LuFe2O4 (C2/m): theory against experiment

Bulk modulus: calculated: r²SCAN+U 168 GPa | lab: 132 GPa (M1 monoclinic C2/m, powder, 298 K, B0' fixed at 4, synchrotron XRD)